- gallium aluminum antimonide Ga5AlSb6 (Pm), neutral Al_Ga (site 4 of 5), calculated in a cell of 24 atoms: LDA calculated E_gap (HOMO-LUMO) 0.138 eV
- InAgAu2Y3Mg2(110) (Amm2), 7.7 Å thick film: PET-OMat-S (machine-learned potential) surface formation energy 1.03 J/m^2
- Cu3AsSe4 (Pmm2): HSE06 density of states within about 0.4 eV of the Fermi energy 0.332 states/eV per atom
- Ag9Cu3Sn4 (Pm), Sb substituting for Sn (site 4 of 4), 1 in 8: WC density of states within about 0.4 eV of the Fermi energy 0.279 states/eV per atom
- ordered Cd0.4Zn0.6Se (R3m): HSE06 lattice parameter a 4.147 Å, length of lattice vector c 51.20 Å
- strontium platinum arsenide SrPtAs (I4_1md), Ca_Sr, sublattice concentration 1/10: r2SCAN lattice parameter a 4.298 Å, length of lattice vector c 14.94 Å, average of the 12 shortest interatomic distances from the doping site 3.249 Å, volumetric strain based on volume per atom -0.822 %
- ordered PbS0.5Se0.5 (Pmmm), neutral v_Pb (next to 4 S and 2 Se), calculated in a cell of 24 atoms: r2SCAN mean outward NN displacement Δr around the defect 0.107 Å, largest displacement of a host atom 0.135 Å
- calcium sulfide Ca6S5 (C2/m), N_S (site 3 of 3), sublattice concentration 1/15: r2SCAN+D3(BJ) total spin magnetic moment of the cell 1 μ_B, max. atomic spin moment ms 0.016 μ_B
- BeMgSi2P4 (I-4), Sb_Si (site 2 of 2), sublattice concentration 1/10: r2SCAN total spin magnetic moment of the cell 0.998 μ_B, max. atomic spin moment ms 0.086 μ_B
- Ta3Pd7Au2 intermetallic (I4/mmm), W_Ta (next to 12 Pd), sublattice concentration 1/6: PBEsol density of states within about 0.4 eV of the Fermi energy 0.533 states/eV per atom
- ordered In0.5Ga0.25Al0.25P0.5As0.5 (C2): SevenNet-0 (machine-learned potential) mean atomic volume 24.7 A^3/atom
- barium strontium iron oxide BaSr2Fe2O6 (I4/mmm), (101)-oriented surface, 3.8 Å thick film: LDA (remark: not the ground state) electron affinity χ 3.25 eV
- zirconium bismuth oxide Zr2BiO2 (I4/mmm), (101)-oriented surface, 3.5 Å thick film: rMS-RPBEl workfunction 2.87 eV
- sodium silver carbide NaAgC2 (P4/mmm), (110)-oriented surface, 13.1 Å thick film: PET-OMAD-S (machine-learned potential) surface formation energy 0.16 J/m^2
- indium aluminum arsenide In5AlAs6 (P3m1), neutral v_In (site 4 of 5), calculated in a cell of 36 atoms: r2SCAN mean outward NN displacement Δr around the defect -0.318 Å, largest displacement of a host atom 0.360 Å
- Rb2CdPb intermetallic (Cmcm), neutral v_Pb, relative to the pure elements, supercell of 32 atoms: PET-OMat-S+D3(BJ) (machine-learned potential) formation enthalpy 1.11 eV